Within MACE-MPA-0 (machine-learned potential), Nb substituting for Al (next to 1 N) in Al6C3N2 (R-3m) (1 in 24) is found to have a substitutional energy of 1.66 eV.

Within HSE06 hybrid DFT, the (100) surface of Ta2NbMo5 (I4/mmm) (11.2 Å film) is found to have an electronic density of states near the Fermi level (within about 0.2 eV) of 0.600 states/eV per atom.

Within MACE-MPA-0 (machine-learned potential), Al_Ge (site 4 of 5) in SnGe5Te6 (Cm) (1/15 substitution) is found to have a substitutional energy of -0.15 eV.

The (010) face of Sc5TiAs6 (C2/m) (17.0 Å thick film) was studied in HSE06 hybrid DFT, where its electronic density of states near the Fermi level (within about 0.2 eV) equals 0.194 states/eV per atom.

The (101) face of B11 TiAg (8.1 Å thick film) was studied in r2SCAN meta-GGA (remark: doubtful), where its electronic density of states near the Fermi level (within about 0.2 eV) equals 0.833 states/eV per atom.

Neutral Vac_S (site 5 of 5) in W2Sn2S7Se (Cm) (calculated in a cell of 36 atoms) was studied in r2SCAN meta-GGA, where its average outward displacement of the defect's nearest neighbors equals 0.252 Å and its maximum host-atom displacement Δr_max equals 0.358 Å.

Neutral Vac_I (site 2 of 2) in RbAuI4O12 (C2) (calculated in a cell of 36 atoms) was studied in DFT (PBEsol) (remark: doubtful: the result may have an error that comes from the set-up or the analysis), where its maximum spin magnetic moment on a single atom equals 0.283 μB.

The (11-20) surface of NbAuAl (P-6m2) (8.7 Å film) was studied in DFT-LDA (remark: doubtful: it includes the strain energy of another functional's geometry), where its surface energy per unit area equals 2.10 J/m².

Within HISS+SOC, the (100) face of ordered In0.2Al0.8Sb (I-4) (19.7 Å thick film) is found to have a calculated E_g (direct) of 0.986 eV.

The (001) face of AuSn2 (C2/c) (8.6 Å thick film) was studied in DFT (PBEsol), where its work function equals 4.37 eV.

Within DFT (PBEsol), a neutral F interstitial in Cd2ZnS2Se (P3m1) (24-atom cell, from the pure elements) is found to have an E_form of -1.77 eV.

Within r2SCAN meta-GGA, the (100) surface of CaYZn4 (Immm) (4.4 Å film) is found to have a mean NN distance of 2.697 Å, a film thickness (nucleus to nucleus) of 2.975 Å and a shortest interatomic distance of 2.523 Å.

Within HSE03, N_S in MoSTe (Pnma) (1/8 substitution) (remark: doubtful) is found to have a net spin magnetization integrated over the cell of 0.000 μB and a maximum spin magnetic moment on a single atom of 0.000 μB.

Ag_Pd in BaSr3Pd (Pm-3m) (25% Ag doping) was studied in AM05, where its electronic density of states near the Fermi level (within about 0.4 eV) equals 0.901 states/eV per atom.

Within MACE-MPA-0 (machine-learned potential), the (0001) face of Li2NiO2 (P-3m1) (4.9 Å thick film) is found to have a surface energy per unit area of 0.53 J/m².

Within r2SCAN meta-GGA, Hg4Tl8TeSeO2 (C2/m) (remark: doubtful: it relaxed to a cell whose proportions differ from the given one's by over 8%) is found to have an average volume per atom of 30.9 Å³ per atom.

Within HSE06 hybrid DFT, Al_Sn (site 1 of 3) in ordered Sn0.375Ge0.625 (Pmm2) (1/12 substitution) is found to have an electronic density of states near the Fermi level (within about 0.4 eV) of 0.122 states/eV per atom.

KNaCa2Br6 (R3) was studied in PET-OMAD-S (machine-learned potential), where its incompressibility equals 22 GPa.

A freestanding sheet of ordered Mg0.5Cd0.5I2 (P2/m) (N = 2 layers) was studied in DFT-LDA, where its CBM depth below vacuum equals 4.13 eV.

Within r2SCAN+D3(BJ), InSb3S2Te4 (P1) is found to have an average volume per atom of 30.0 Å³ per atom.

Within r2SCAN+rVV10, B_C (site 1 of 3) in ZrTi5C6 (P-3m1) (1/24 substitution) is found to have an electronic density of states near the Fermi level (within about 0.4 eV) of 0.151 states/eV per atom.

Neutral Vac_Al (next to 4 Sb) in GaAlAsSb (P-4m2) (calculated in a cell of 32 atoms) was studied in DFT (PBEsol), where its calculated E_LUMO − E_HOMO equals 0.000 eV.

ZnCd3Ta2N6 (C2/m) was studied in PET-OMAD-S (machine-learned potential), where its formation energy from the elements equals -0.28 eV/atom.

PtIn2 (I4/mcm) was studied in AM05 (remark: doubtful: it includes the strain energy of another functional's geometry), where its formation energy from the elements equals -0.39 eV/atom.